Calculated properties

Crystal, Symmetry, System, Theory, Remark, Result
CuSr, R-3m, "+1.5% biaxial strain in the (0001) plane, other dimensions held", DFT-r2SCAN, -, DOS within ~0.2 eV of EF 0.547 states/eV per atom; average band velocity magnitude at EF 5.257 10⁵ m/s; E_strain 3.091 meV atom⁻¹; mean in-plane stress (negative in compression) 1.093 GPa
ScZrP4, P6/mmm, -, LAK, -, DOS within ~0.2 eV of EF 0.464 states/eV per atom
RePt2SSe5, P3m1, -, r2SCAN+rVV10, -, DOS within ~0.2 eV of EF 0.282 states/eV per atom; spin polarisation in the vicinity of the Fermi level -3.55 %; max. atomic spin moment ms 1.957 μ_B
In2Au4Ba3, C2/m, -1.6% uniaxial strain along [010], DFT-r2SCAN, -, DOS within ~0.2 eV of EF 0.603 states/eV per atom; E_strain 0.625 meV atom⁻¹; σ_uniaxial (tensile > 0) -0.365 GPa
AgAuBr5, C2/m, "+1.6% biaxial strain in the (100) plane, other dimensions held", EV93, -, DOS within ~0.2 eV of EF 0.374 states/eV per atom
SnNi2Ba2, C2/c, -, DFT-r2SCAN, -, DOS within ~0.2 eV of EF 0.773 states/eV per atom
CuFe3Si4, R3, -, DFT-PBEsol, -, DOS within ~0.2 eV of EF 0.736 states/eV per atom; spin polarisation in the vicinity of the Fermi level -55.35 %; max. atomic spin moment ms 0.316 μ_B
TiTa5Ge3, R3, +0.8% biaxial strain in the (0001) plane, DFT-HSE06, -, DOS within ~0.2 eV of EF 0.343 states/eV per atom; E_strain 1.367 meV atom⁻¹; mean in-plane stress (negative in compression) 1.296 GPa
Sn2FeCa, Cmcm, -, mBEEF, -, DOS within ~0.2 eV of EF 0.563 states/eV per atom; max. atomic spin moment ms 2.319 μ_B
AlCo4U, F-43m, -, rVV10, -, DOS within ~0.2 eV of EF 1.487 states/eV per atom
RuTa2, C2/m, +1.2% uniaxial strain along [100], DFT-r2SCAN, -, DOS within ~0.2 eV of EF 0.634 states/eV per atom; E_strain 1.353 meV atom⁻¹; σ_uniaxial (tensile > 0) 2.319 GPa
Nb2Se, P4/nmm, -2% biaxial strain in the (001) plane, SOGGA, -, DOS within ~0.2 eV of EF 0.771 states/eV per atom
In3Te4, R-3m, -0.8% uniaxial strain along [1-100], HSE06+D3(BJ), -, DOS within ~0.2 eV of EF 0.186 states/eV per atom
Re2Y2CSi2, C2/m, at 12 GPa, DFT-PBEsol, -, DOS within ~0.2 eV of EF 0.505 states/eV per atom
Mn2IrAl2B2, Cmmm, on the lattice of Mn2CoAl2B2, DFT-PBEsol, -, DOS within ~0.2 eV of EF 0.499 states/eV per atom; spin polarisation in the vicinity of the Fermi level 21.59 %; max. atomic spin moment ms 0.365 μ_B
CoZrTaSi2, C2/m, on the lattice of HfZrCoSi2, DFT-PBEsol, -, DOS within ~0.2 eV of EF 0.524 states/eV per atom
Cu2Gd, Imma, +3% biaxial strain in the (001) plane, DFT-PBEsol, -, DOS within ~0.2 eV of EF 0.705 states/eV per atom; spin polarisation in the vicinity of the Fermi level -9.07 %; max. atomic spin moment ms 7.015 μ_B; E_strain 9.663 meV atom⁻¹; mean in-plane stress (negative in compression) 2.955 GPa
Al5Cu2NiIr2, Cm, -3% biaxial strain in the (010) plane, HSE12s, -, DOS within ~0.2 eV of EF 0.318 states/eV per atom
SnIn4Ni3, P4mm, -, rSCAN, doubtful, DOS within ~0.2 eV of EF 0.418 states/eV per atom
CuPtSr2, P63/mmc, "+3% biaxial strain in the (0001) plane, other dimensions held", DFT-HSE06, -, DOS within ~0.2 eV of EF 0.622 states/eV per atom; E_strain 15.12 meV atom⁻¹; mean in-plane stress (negative in compression) 2.432 GPa
ScZrBi, I4/mmm, -, vdW-DF2, -, DOS within ~0.2 eV of EF 1.324 states/eV per atom
Al5Sc4Mg, P4/mmm, +3% biaxial strain in the (001) plane, mBEEF, -, DOS within ~0.2 eV of EF 0.542 states/eV per atom
Zr2BP, Cmcm, -, MS1, -, DOS within ~0.2 eV of EF 0.332 states/eV per atom
Nb2GaC (niobium gallium carbide), R-3m, -, PBEsol+SOC, -, DOS within ~0.2 eV of EF 0.447 states/eV per atom; average band velocity magnitude at EF 4.761 10⁵ m/s